Simulation summary

| Crystal | Space group | Case | Theory | Remark | Result |
|---|---|---|---|---|---|
| monoclinic ordered Hf₀.₂₅Ti₀.₇₅O₂ | Cm | biaxial ε∥ = -2.25%, (001) plane | GLLB-SC | - | harmonic mean of the directional hole effective masses 1.789 m₀ |
| CuSn3O4 | P4mm | +2% biaxial strain in the (001) plane | LDA | - | N(E) within ~0.2 eV of EF 0.242 states/eV per atom |
| trigonal Mn₂AsBr | P3m1 | - | rVV10 | doubtful: differences from other cells or methods may come from unequal k-meshes, smearings or other settings | largest on-site spin moment 3.518 μB |
| GeSi2N4 | Cc | - | PET-OMAD-S (machine-learned potential) | - | cell volume per atom 10.2 A^3/atom |
| NaLaZr2O6 | Imm2 | - | GGA-PBEsol | - | computed Eg 3.78 eV |
| trigonal BeZnSe₂ | P3m1 | - | GGA-PBEsol | - | lowest optical phonon frequency at Γ (imaginary shown as negative) 71.28 cm-1 |
| BiOCl | - | sheet | RPBE | - | ionisation energy 7.56 eV |
| monoclinic ordered Hg₀.₅Zn₀.₅Se₀.₂₅Te₀.₇₅ | Pm | biaxial ε∥ = -2%, (001) plane | Stillinger-Weber (force field) | - | strain-induced change in total energy 5.722 meV atom⁻¹; average in-plane stress (tensile positive) -1.593 GPa |
| monoclinic ordered Hf₀.₂₅Zr₀.₇₅N | C2/m | +2.4% uniaxial strain parallel to [100] | GGA-PBEsol | - | cell volume per atom 11.8 A^3/atom |
| YFe2 | P63/mmc | - | GGA-PBEsol | - | lattice parameter along the a axis 5.060 angstrom; c-axis length 8.217 angstrom; density ρ 7.312 g/cm3; ⟨dNN⟩ 2.654 angstrom; shortest Y nearest-neighbour distance 2.959 angstrom; longest Y–neighbour distance in the first coordination sphere 3.094 angstrom |
| rhombohedral Co₃NiGe₄ | R3 | - | GGA-PBE | - | ΔEf -0.20 eV/atom |
| Pt4GeSi | Pmn21 | - | LAK | - | N(E) within ~0.4 eV of EF 0.187 states/eV per atom |